According to PBEsol, orthorhombic Sc$_{3}$TiN$_{4}$ (Cmmm) has a bulk modulus of 235 GPa.